formula  space group  system  functional  remark  result
an isolated pair of neutral P and Mn atoms  -  lowest electronic state found, spin-unrestricted  scalar-relativistic CCSD(T)  unlike r2SCAN's  net number of unpaired spins (1.2 Å apart) 4; net number of unpaired spins (1.3 Å apart) 2; net number of unpaired spins (1.5 Å apart) 2; net number of unpaired spins (1.6 Å apart) 2
zinc-blende SiGe  F-43m  interstitial H next to interstitial O, an ordered alloy, charge +1, C1 symmetry, atom: the defect's H, with 1 O as neighbours  r²SCAN  further local modes may be missing  on-site force constant (stiffest axis, with all other atoms held) 40.7 eV/Å²; on-site force constant (middle axis, with all other atoms held) 4.52 eV/Å²; on-site force constant (softest axis, with all other atoms held) 0.45 eV/Å²; harmonic zero-point energy with H less that with D 84 meV
organosilicate glass (SiCOH) with CH3/Si = 1/3 (Si30C10O55H30 model)  -  reaction Si-CH3 + H2O → Si-OH + CH4 of one molecule with one Si-CH3 bond, mean over 3 typical bonds  r2SCAN+rVV10  this method missed its lab check on reaction energies; the glass is a bond-switching model  reaction energy (from the free gas and the empty glass, with the by-product removed to the gas, negative if favourable) -1.14 eV
amorphous Al2O3 with 7.2 OH per nm²  -  C atom (bonded to 3 H and C; one of 3 alike) of intact adsorbed tBuNH2, coverage 0.90 per nm²  r2SCAN ΔSCF on r2SCAN+rVV10 geometries  not checked against measurements; one small patch, and a learned potential made the glass; the surface is metastable, as it has a lower form  core-level C 1s binding-energy shift (relative to C bonded to 3 H and C in gaseous tBuNH2) 0.26 eV; initial-state part of the C 1s shift (relative to C bonded to 3 H and C in gaseous tBuNH2) 1.14 eV; final-state (screening) part of the C 1s shift (relative to C bonded to 3 H and C in gaseous tBuNH2) -0.88 eV
ZrPd2  I4/mmm  -  r2SCAN + Boltzmann transport with electron-phonon scattering  this method missed its lab check on Hall coefficients for a constant mean free path; the lattice has imaginary phonons at 295 K in one or more functionals; so anisotropic that a polycrystal's value can lie far from the mean  ordinary weak-field Hall coefficient at 295 K (negative if electron-like) (field along a) -2.51 ×10⁻¹⁰ m³/C; ordinary weak-field Hall coefficient at 295 K (negative if electron-like) (field along c) 0.448 ×10⁻¹⁰ m³/C; ordinary weak-field Hall coefficient at 295 K (negative if electron-like) (averaged over directions) -1.52 ×10⁻¹⁰ m³/C; phonon-limited Hall mobility at 295 K (from the means over directions) 9.7 cm²/(V s)
the gas-phase dissociative ionization e⁻ + TaMeCl3 → TaMeCl2 + Cl⁺ + 2 e⁻  -  -  PBE0-D3(BJ)//ωB97X-D3(BJ)  not checked against measurements; a ground state's spin is unsure  thermochemical threshold energy at 0 K 17.59 eV
bare C54-TiSi2(001)  -  C atom (in C4F5; bonded to 2 F and 2 C; one of 2 alike) of reacted octafluorocyclobutane (split into F (on Ti), C4F5 (on Ti) and 2 × F (on Si and Ti)), coverage 0.64 per nm²  PBEsol ΔSCF on r2SCAN+rVV10 geometries  its lab check passed, but had no case like this; the thin slab distorts; the surface is metastable, as it has a lower form; other products may be lower  core-level C 1s binding energy (from the Fermi level, calibrated to one measured line) 288.93 eV
gas-phase dissociative ionization e⁻ + ZnMe(nBu) → ZnMe + nBu⁺ (rearranged) + 2 e⁻  -  -  B2GP-PLYP-D3(BJ)//ωB97X-D3(BJ)  not checked against measurements  thermochemical threshold energy at 0 K 9.92 eV
reaction [Ni(H2O)6]²⁺ + C5H7O2⁻ ⇌ [Ni(C5H7O2)(H2O)4]⁺ + 2 H2O in aqueous solution  -  ligand, in any protonation state: acetylacetonate  ωB97M-V/SMD//B3LYP-D4 with 12 explicit outer waters  this method missed its lab check; the method's mean absolute error on like measurements is 1.8 log units  log10 of the binding constant at 25 °C 9.8; standard Gibbs energy of reaction at 25 °C -56.0 kJ/mol
As2Se3  C2/m  F_i  DD-RSH-CAM  a lower state may be missing; this method missed its lab check  highest stable charge 1 e; lowest stable charge -1 e
CF3 adsorbed on the bare (110) facet of Mo  -  coverage 0.89 per nm², intact  rev-vdW-DF2  the same calculation in r2SCAN+rVV10 missed its lab check  adsorption energy (negative if bound) -2.54 eV
reaction Ni(Me-amd)2* → Ni(Me-amd)* + Me-amd* on Al/Ni-terminated NiAl(110)  -  Me-amd: N,N'-dimethylacetamidinate  harmonic transition-state theory on r2SCAN+rVV10//rev-vdW-DF2  the same calculation in rev-vdW-DF2 missed its lab check on barriers; the saddle has no imaginary mode on a rigid slab  log10 of the forward rate constant in s⁻¹ (200 °C) 7.5; log10 of the forward rate constant in s⁻¹ (300 °C) 8.4; log10 of the forward rate constant in s⁻¹ (400 °C) 9.0; log10 of the backward rate constant in s⁻¹ (300 °C, per site at unit coverages) 8.0; log10 of the reaction probability per collision from the gas (300 °C) 0.0